Simulation summary

Am$_{3}$Al$_{4}$LaO$_{12}$ (C2)
functional: r²SCAN
calculated band gap: 0.1 eV

Au$_{3}$Ag$_{2}$Mg (Cmmm)
functional: r²SCAN
mean Bader charge (Mg): 1.63 e
mean Bader charge (Ag): 0.12 e
mean Bader charge (Au): -0.62 e